First-principles data

We ran PBE+D3(BJ) on 1T-TiSe2 (biaxially strained by +1.5% in the (0001) plane, cell otherwise fixed) and found that its mean distance to the nearest neighbour is 2.553 Å, its shortest distance from Ti to its first shell of neighbours is 2.553 Å and its longest distance from Ti to its first shell of neighbours is 2.553 Å. When Bi2RuFeO6 [R3] (strained +2.25% in shear between [1-100] and [0001]) is calculated with DFT-PBEsol, the mean distance to the nearest neighbour is 2.066 Å, the shortest distance from Fe to its first shell of neighbours is 1.963 Å and the longest distance from Fe to its first shell of neighbours is 2.142 Å. We ran rVV10 on hexagonal MoTe2 (+3.6% axial strain along [1-100] at fixed cross-section) and found that its mean distance to the nearest neighbour is 2.772 Å, its shortest distance from Mo to its first shell of neighbours is 2.772 Å and its longest distance from Mo to its first shell of neighbours is 2.796 Å. We ran DFT-PBEsol on Ba2Ti2Fe2As4O [I4/mmm] (+4.5% shear strain between [001] and [110]) and found that its mean distance to the nearest neighbour is 2.449 Å, its shortest distance from Fe to its first shell of neighbours is 2.294 Å and its longest distance from Fe to its first shell of neighbours is 2.306 Å.